Simulation summary

- InGa₃Al₂N₆ (C2), (100)-oriented surface, 14.4 Å film: DFT-PBEsol electron affinity 4.26 eV